Computed values

Within EAM (force field), hexagonal Pt-Ni compound PtNi7 [P-6m2, #187] (remark: without LO-TO splitting) is found to have a top zone-centre optical mode of 305 cm⁻¹.

Within SOGGA, rhombohedral U-Sn compound USn [R-3m, #166] (+2.4% strain applied along the [0001] axis) (remark: without LO-TO splitting) is found to have a top zone-centre optical mode of 142 cm⁻¹.

monoclinic KH2PO3S [Cm, #8] (+2% (001) biaxial strain) was studied in PBEsol (remark: without LO-TO splitting), where its top zone-centre optical mode equals 2396 cm⁻¹.

rhombohedral Sn2Ge3S2Se3 [R3m, #160] was studied in PET-OMat-S (machine-learned potential) (remark: without LO-TO splitting), where its top zone-centre optical mode equals 256 cm⁻¹.

Be2Hf [P6/mmm] (+0.75% uniaxial strain along [11-20]) was studied in PBEsol (remark: without LO-TO splitting), where its top zone-centre optical mode equals 628 cm⁻¹.

tetragonal Ta-Mn compound Ta4Mn [I4/m, #87] was studied in HSE06 (remark: without LO-TO splitting), where its top zone-centre optical mode equals 259 cm⁻¹.

Ni3Au [Pm-3m] was studied in MACE-MPA-0 (machine-learned potential) (remark: without LO-TO splitting), where its top zone-centre optical mode equals 225 cm⁻¹.

hexagonal Ta-Ir-Al compound Ta2IrAl3 [P6_3/mmc, #194] was studied in MACE-MPA-0 (machine-learned potential) (remark: without LO-TO splitting), where its top zone-centre optical mode equals 458 cm⁻¹.